Computed values

RhSrH8 in I4mm, no. 107
functional: r2SCAN
heat of formation: -0.13 eV atom⁻¹

LaCu2O4 in C2/c
functional: PBE
heat of formation: -1.62 eV atom⁻¹

Co4Cs3Se4Cl2 in I4/mmm, no. 139
functional: r2SCAN+rVV10
heat of formation: -1.00 eV atom⁻¹

Bi2O2S in I4/mmm
functional: LDA
heat of formation: -1.18 eV atom⁻¹

BeLaH5 in Imm2, no. 44
functional: r2SCAN
heat of formation: -0.42 eV atom⁻¹

Lu2Ba3O6 in R-3c, no. 167
functional: PBEsol
heat of formation: -3.08 eV atom⁻¹

Bi4As2Te3 in P-3m1, no. 164
functional: r2SCAN+rVV10
heat of formation: -0.14 eV atom⁻¹

Li7Si2B2 in R-3m
functional: PBE
heat of formation: -0.18 eV atom⁻¹